Calculations on V_O with 2 added H near the a-HfO2/a-In2O3 interface (2.0 Å into the a-HfO2 from interface 1) with DFT-r2SCAN (remark: one site in one model; a lower structure may be missing; the passivant doesn't stay bonded at the defect; not checked against measurements) yield a binding energy (positive if bound) relative to 2 separate atoms of interstitial H 5.4 Å into the amorphous HfO2, Fermi level at the VBM of amorphous In2O3 of 0.91 eV and a binding energy relative to 2 separated H interstitials 5.4 Å deep in amorphous HfO2 (positive for binding), with the Fermi level at the a-In2O3 CBM of 0.91 eV.